{"formula": "4H-SiC", "case": "Ru substitutional on Si (Ru_Si), 4H polytype, hexagonal (h) Si site, neutral, 1e20 defects/cm³", "xc": "HSE06 (partly with r2SCAN force constants) + T-matrix and Boltzmann transport", "remark": "the same calculation in r2SCAN missed its lab check; from a small supercell, whose images affect the defect strongly", "lattice thermal conductivity at 300 K (perpendicular to c) [W/(m K)]": 192, "lattice thermal conductivity at 300 K (along c) [W/(m K)]": 167}
{"formula": "wurtzite AlN", "sg": "P63mc", "case": "Re substitutional on Al (Re_Al), charge +2, 2 unpaired electrons, no free-carrier scattering, 1e20 defects/cm³", "xc": "r2SCAN + T-matrix and Boltzmann transport", "remark": "this method missed its lab check on dopants that give free carriers; the defect's scattering is probably a little low; leaves out scattering by the defect's spin or reorientation", "lattice thermal conductivity at 300 K (perpendicular to c) [W/(m K)]": 100, "lattice thermal conductivity at 300 K (along c) [W/(m K)]": 103}